formula, symmetry, case, functional, remark, result
C2 In1 Sn1 Ti4, "P-6m2, #187", -, HSEsol, -, lowest optical phonon frequency at Γ (imaginary shown as negative) 72.77 cm⁻¹
Ta3Fe2Cu, P4/mmm, -, DFT-PBEsol, -, density of electronic states g(E) within roughly 0.2 eV on either side of the Fermi level 0.784 states/eV per atom; spin polarization near E_F 40.02 %; highest spin moment of any atom 1.080 μB
Ag1 Au1 Ni1 Sn1, "P3m1, #156", pressure: 10 GPa, DFT (r2SCAN), doubtful, average Fermi velocity 6.427 10⁵ m/s
Cu2 K1 Na1 S2, "Cm, #8", "ordering with Cm symmetry, 64% of pairs unlike", DFT (r2SCAN), -, density ρ 3.538 g/cc; mean nearest-neighbour (NN) spacing 2.526 Å; unit cell dimension a 7.876 Å; b 17.79 Å; unit-cell parameter c 3.912 Å; β (conventional cell) 119.8 deg
Ag1 F7 In2, "R-3m, #166", uniaxially strained by -2.25% along [0001], DFT (r2SCAN), -, average volume per atom 13.2 A^3/atom
C14H8S6, "P21/c, #14", -, rVV10, doubtful: the cell isn't fully relaxed; without LO-TO splitting, highest phonon wavenumber at q = 0 (without LO–TO splitting) 3182 cm⁻¹
As4 Ca1 Mg5, "P-3m1, #164", -, BLYP, -, average volume per atom 23.5 A^3/atom
Lu1 N2 O1 Ta1, "P21/c, #14", -, r2SCAN0, -, computed energy gap 4.05 eV